First-principles data

A (11-20) slab of barium hydride nitride (P-3m1, No. 164) (3.9 Å thick film) was studied in HSE06, where its IP equals 2.07 eV.

Within HSE06, TiTa2NiSi4 (Pmm2, No. 25) is found to have an average DOS within approximately ±0.4 eV of the Fermi level of 0.449 states/eV per atom.

Within r²SCAN+SOC, Sr2Au2PAs (P-6m2, No. 187) (remark: doubtful: it includes the strain energy of another functional's geometry) is found to have a formation energy from the elements of -1.06 eV atom⁻¹.

A (010) film of GdSi (about 8 Å thick) was studied in r2SCAN, where its work function equals 3.22 eV.

Within PBEsol, a (11-20) slab of SrVZnF6 (P312, No. 149) (5.4 Å thick film) is found to have an electron affinity (EA) of 2.83 eV.

A (10-10) slab of V4Cr2Mn3 (P-3m1, No. 164) (13.9 Å thick film) was studied in HSE06, where its work function equals 4.12 eV.

A (010) slab of Au5Zn2Al2 (C2/m, No. 12) (6.5 Å thick film) was studied in r2SCAN, where its work function equals 4.68 eV.

A sheet of GdSI (Pmmn) (1 layer) was studied in rVV10, where its cleavage energy equals 0.26 J m⁻².